Si dangling bond with back-bonds to two Si and one Ge near the interface between SiO2 and Si0.5Ge0.5(001) pseudomorphic to Si, 0.8 Å into the Si0.5Ge0.5 from interface 2, total charge 0, reaction: Si• + H2O → Si-OH + H by DFT (r2SCAN) (remark: one path at one site in one model; the released atom ends up bonded, not free; only H's modes are counted; not checked against measurements) → ΔE_ZPE‡ (forward, H) -0.228 eV, zero-point energy contribution to the forward reaction barrier for deuterium -0.161 eV, ΔZPE of the reverse barrier with hydrogen -0.110 eV, ΔZPE of the reverse barrier with deuterium -0.078 eV, ZPE correction to the reaction energy (H) -0.118 eV, change in reaction energy due to zero-point energy, deuterated -0.084 eV
amorphous In-Ga oxide (In:Ga = 1:1), O atom (bonded to 2 In and 1 Ga at 1.89 to 2.10 Å), defect-free, quenched sample 2 by LAK on r2SCAN geometries (remark: such values missed their lab check; a learned potential made the glass) → C_Q(¹⁷O) 3.79 MHz